compound & system & functional & remark & result \\
\hline
In on Al's site near the interface of Al2O3 on As-terminated In0.5Ga0.5As(001) & 0.4 Å into the amorphous Al2O3 from interface 1, the upper As-terminated (001) face of In0.5Ga0.5As against Al2O3, at a site bonded to 4 O & HSE06 & one site in one model; this method missed its lab check & isotropic In-115 hyperfine coupling of the atom with the most spin (charge state -1) 7490.1 MHz \\
interstitial C near the interface of amorphous SiO2 on amorphous InGaZnO4 & 1.4 Å into the amorphous InGaZnO4 from interface 2, bonded to 1 Ga + 2 O at charge +2, bonded to 2 O + 1 Zn at charge 0 & HSE06 & one site in one model; this method missed its lab check & isotropic In-115 hyperfine coupling of the atom with the most spin (charge state +1) 3132.2 MHz \\
In_P close to the Al2O3–InP(001) interface, InP In-terminated & 4.7 Å into the InP from interface 2, the lower cation-terminated (001) face of InP against Al2O3, at a site bonded to 4 In & HSE06 & one site in one model; this method missed its lab check & isotropic In-115 hyperfine coupling of the atom with the most spin (charge state +3) -339.6 MHz \\